{"compound": "gas-phase reaction SiCl3(CH2CH2CH3) + HOSiH2OSiH2OH → SiCl2(CH2CH2CH3)(OSiH2OSiH2OH) + HCl", "system": "second reactant: a molecular model of a pair of neighbouring silanols; surface modeled: silica", "method": "ωB97X-D3(BJ)", "H-Cl Mayer bond order (new bond in the second product)": 0.99}
{"compound": "the gas-phase reaction HfCpCl3 + HOSiH2OSiH2OH → Hf(OSiH2OSiH2OH)CpCl2 + HCl", "system": "second reactant: a molecular model of a pair of neighbouring silanols; surface modeled: silica", "method": "ωB97X-D3(BJ)", "H-Cl Mayer bond order (new bond in the second product)": 0.99}